At the GGA-PBEsol level, CdHg2Zn2S5 in R3m, No. 160 (remark: doubtful: the gap is so narrow that the bands may be inverted) shows a CBM effective mass of 0.06 m0. According to GGA-PBEsol, In2Ga2P3As in Pm, No. 6 (ε_biax = +1.5% in the (001) plane) (remark: doubtful: the gap is so narrow that the bands may be inverted) has a CBM effective mass of 0.05 m0. At the rSCAN level, NaScAg2Cl6 in R3, No. 146 (remark: doubtful) shows a CBM effective mass of 2.75 m0. According to HISS, C4H6N4O3S2 in P-1, No. 2 has a CBM effective mass of 2.68 m0. At the r²SCAN+rVV10 level, C8H6N2O2S4 in P-1, No. 2 (external pressure of 6 GPa) shows a CBM effective mass of 0.44 m0. At the vdW-DF-cx level, AlGaS2Se in Cmc2_1, No. 36 (ε_biax = +0.8% in the (010) plane) shows a CBM effective mass of 0.42 m0. At the GGA-PBEsol level, RbLa2TlSe4 in P-6m2 shows a CBM effective mass of 0.86 m0. At the GLLB-SC level, Sr2AsCl in R-3m, No. 166 shows a CBM effective mass of 0.51 m0. At the MS2 level, W3MoO12 in I4mm, No. 107 (external pressure of 6 GPa) (remark: doubtful) shows a CBM effective mass of 0.24 m0. According to r²SCAN+D3(BJ), C6H2B2Cl2Se4 in P-1 (-1% biaxial strain in the (001) plane) has a CBM effective mass of 1.14 m0. At the r²SCAN level, Ba2CoZnO2S2 in P3m1, No. 156 (ε_biax = +2.4% in the (0001) plane) shows a CBM effective mass of 2.55 m0. According to rVV10, CI3F in Pnma, No. 62 (in the unit cell of CBr3F) has a CBM effective mass of 0.64 m0. According to r²SCAN-L, In3Al3As4Sb2 in Cm, No. 8 (remark: doubtful: the gap is so narrow that the bands may be inverted) has a CBM effective mass of 0.06 m0. According to rVV10, CH3Cl3Sn in Pnma, No. 62 (external pressure of 2 GPa) has a CBM effective mass of 0.63 m0. According to r²SCAN+D3(BJ), C18H12 in C2/c, No. 15 has a CBM effective mass of 1.27 m0. At the LDA level, C7H5I2NO2 in P-1, No. 2 (remark: doubtful) shows a CBM effective mass of 8.03 m0. According to HSE, C5Cl3MnO5Sn in P2_1/c, No. 14 (ε_biax = -1% in the (001) plane) has a CBM effective mass of 1.71 m0. At the WC level, powellite (calcium molybdenum oxide) ([110], [001] shear strain component = +6.75%) shows a CBM effective mass of 2.82 m0. At the HSE06+D3(BJ) level, C18H16S2 in P2_1/c, No. 14 (external pressure of 3 GPa) (remark: doubtful: the cell isn't fully relaxed) shows a CBM effective mass of 2.26 m0. According to GGA-PBEsol, SrMg2Sb2O8 in P-3, No. 147 has a CBM effective mass of 0.46 m0. According to r²SCAN, Pb4CdTe5 in P-6m2 (remark: doubtful: the gap is so narrow that the bands may be inverted) has a CBM effective mass of 0.30 m0. At the r²SCAN level, Pb3Mg5S8 in P3m1, No. 156 shows a CBM effective mass of 1.01 m0. According to r²SCAN, chalcopyrite copper thiogallate has a CBM effective mass of 0.17 m0. As measured, it has an electron mass of 0.13 m_e (phase-shift-difference). At the mTASK level, Ca2MgTe3 in Immm, No. 71 (remark: doubtful) shows a CBM effective mass of 0.35 m0.